PET-MAD-S 1.6 (machine-learned potential) gives PbSi₃Ge₄ [R3m] (biaxially strained by -2.25% in the (0001) plane, cell otherwise fixed) a lowest ω_opt(Γ) (< 0 if imaginary) of 32.08 cm⁻¹. r2SCAN gives Mg₄YSc₃Ir₂ [Amm2] (biaxially strained by -2.25% in the (010) plane, cell otherwise fixed) a lowest ω_opt(Γ) (< 0 if imaginary) of 96.89 cm⁻¹. r2SCAN predicts that ZrAuAg₄ [P6/mmm] has a lowest ω_opt(Γ) (< 0 if imaginary) of -34.33 cm⁻¹. r2SCAN predicts that ScAuZnAl [F4̄3m] has a lowest ω_opt(Γ) (< 0 if imaginary) of 104.1 cm⁻¹. HSE06 gives InAl3AsSb3 [R3m] (on the lattice of GaAl3AsSb3) a lowest ω_opt(Γ) (< 0 if imaginary) of 32.10 cm⁻¹. PET-OMat-S (machine-learned potential) gives Hg₅S₂SeTe₂ [R3m] a lowest ω_opt(Γ) (< 0 if imaginary) of 17.71 cm⁻¹. HSE06 gives YSc2GaN4 [Pmm2] a lowest ω_opt(Γ) (< 0 if imaginary) of 119.9 cm⁻¹. PET-MAD-S 1.6+D3(BJ) (machine-learned potential) predicts that Cd2Al2S2Se3 [P-3m1] has a lowest ω_opt(Γ) (< 0 if imaginary) of 37.25 cm⁻¹. r2SCAN gives trigonal AgC2N3 [P3121] (+3% uniaxial strain along [1-100], other dimensions held) a lowest ω_opt(Γ) (< 0 if imaginary) of 10.95 cm⁻¹, a relative permittivity εr (electronic contribution, averaged over directions) of 3.524 and a mean long-wavelength refractive index of 1.877. PBEsol gives Sc2GaAlN4 [P4mm] a lowest ω_opt(Γ) (< 0 if imaginary) of 78.71 cm⁻¹. LDA predicts that zinc monoxide (-1.2% isotropic strain within the (101̄0) plane) has a lowest ω_opt(Γ) (< 0 if imaginary) of 84.52 cm⁻¹. PET-OMat-S (machine-learned potential) gives Ba₂SrMgZn₂Se₆ [C2/m] a lowest ω_opt(Γ) (< 0 if imaginary) of 45.91 cm⁻¹. r2SCAN gives wolframite-type gallium orthotantalate [P2/c] (uniaxial [100] strain of -1%) a lowest ω_opt(Γ) (< 0 if imaginary) of 116.1 cm⁻¹, a relative permittivity εr (electronic contribution, averaged over directions) of 4.623 and a mean long-wavelength refractive index of 2.150. r2SCAN predicts that Ga₅As₄Sb [Imm2] has a lowest ω_opt(Γ) (< 0 if imaginary) of 57.73 cm⁻¹. PBEsol gives Y₃In₂Al [P4/mmm] a lowest ω_opt(Γ) (< 0 if imaginary) of 69.36 cm⁻¹. PBEsol predicts that TaPd₂Al [P4/mmm] (biaxially strained by +2% in the (001) plane, cell otherwise fixed) has a lowest ω_opt(Γ) (< 0 if imaginary) of 108.0 cm⁻¹. r2SCAN gives ZrSi₅C₆ [R3] a lowest ω_opt(Γ) (< 0 if imaginary) of 148.2 cm⁻¹, a relative permittivity εr (electronic contribution, averaged over directions) of 8.300, a mean long-wavelength refractive index of 2.881 and a refractive index difference ne − no of 0.050. HSE06 predicts that Zr2RuHg [P4/mmm] (on the lattice of Zr2RuZn) has a lowest ω_opt(Γ) (< 0 if imaginary) of 100.2 cm⁻¹. LDA gives AlGa₂P₂Sb [Cm] a lowest ω_opt(Γ) (< 0 if imaginary) of 73.56 cm⁻¹. HSE06 gives Hg₂Mg₂S₃Se [Pmm2] a lowest ω_opt(Γ) (< 0 if imaginary) of 27.95 cm⁻¹. rVV10 gives NbSe2I2 [C2/m] a lowest ω_opt(Γ) (< 0 if imaginary) of 46.90 cm⁻¹. PBEsol gives Lu₆As₂PSb₃ [C2/m] (lattice parameters set to La₆As₂PSb₃ values) a lowest ω_opt(Γ) (< 0 if imaginary) of 40.72 cm⁻¹. r2SCAN gives Ba₂LiAuAs₂ [P6̄m2] (+1% isotropic strain within the (101̄0) plane) a lowest ω_opt(Γ) (< 0 if imaginary) of 60.66 cm⁻¹. r2SCAN+D3(BJ) gives H₃OCl [R3m] a lowest ω_opt(Γ) (< 0 if imaginary) of 181.9 cm⁻¹.